Computed values

Compound; Symmetry; System; Method; Remark; IP [eV]; experiment
indium monoselenide (001) surface; Pnnm; 4.1 Å thick layer; PBEsol+D3(BJ); -; 5.38; -
cesium oxide (11-20) surface; R-3m; 4.3 Å thick layer; LDA; -; 1.91; -
TiO2(B); C2/m; (100) surface, 5.9 Å film; GGA-PBE; -; 7.85; TiO2 (phase not stated): ionisation energy 7.3 eV
ordered PbS0.5Se0.5 (11-20) surface; P3m1; 7.6 Å thick layer; GGA-PBE; -; 4.67; -
Na2LiN3O6 (010) surface; Imm2; 15.4 Å thick layer; r²SCAN+rVV10; -; 5.34; -
delafossite silver indium oxide (11-20) surface; -; 4.9 Å thick layer; GGA-PBEsol; -; 5.14; -
germanium (111) surface; -; hydrogen-terminated film, 6.7 Å thick; GGA-PBE; -; 4.65; -
scandium aluminate (11-20) surface; R3c; 5.1 Å thick layer; GGA-PBE; -; 6.52; -
ordered InP0.5As0.5 (11-20) surface; P3m1; 4.2 Å thick layer; BLYP; -; 5.14; -
epsilon-gallium telluride; -; 2D form, number of layers: 2; r²SCAN+D3(BJ); -; 5.10; GaTe (C2/m): ionisation energy 4.95 eV
LuInAsCl; -; neutral Cl-site vacancy (VCl) in a sheet, 36-atom supercell; WC; doubtful; 3.55; -
gallium aluminum arsenide (Ga2AlAs3); Imm2; (010) slab, 6.0 Å thick layer; HSE06@PBE; -; 5.59; -
ordered Cd0.2Zn0.8Se (11-20) surface; R3m; 8.2 Å thick layer; rev-vdW-DF2; -; 5.86; -
LuNaSSe (110) surface; I41md; 11.9 Å thick layer; vdW-DF-cx; -; 4.79; -
KO3Cl phase II (11-20) surface; R3m; 17.1 Å thick layer; r²SCAN+D3(BJ); -; 6.67; -
sodium indium fluoride (NaInF4); R-3m; (11-20) slab, 5.8 Å thick layer; GGA-PBE; -; 8.94; -